Crystal & Space group & Case & Theory & Remark & Isotropic ²⁹Si hyperfine parameter A$_{iso}$ [MHz] & Anisotropic HF interaction constant b for ²⁹Si (defined by A∥ = a + 2b) [MHz] \\
\hline
c-Si & - & C–B complex (C$_\text{i}$–B$_\text{Si}$), charge 0, spin 1/2, about C2v symmetry, nucleus: Si with 4 Si at 2.34 to 2.36 Å, 4.55 Å from the atom with the most spin, mean of 4 alike & r²SCAN on HSE06 geometries & the isotropic part lacks core polarization & -2.88 & -1.05 \\
4H-SiC & P6$_3$mc & P–F complex (PSi–FC), 4H polytype, charge +1, spin 1/2, on the hexagonal site of Si and the quasi-cubic site of C, about C1 symmetry, nucleus: Si with 3 C at 1.86 to 1.88 Å, with the most spin & PBEsol on HSE06 geometries & the isotropic part lacks core polarization & -313 & -47.2 \\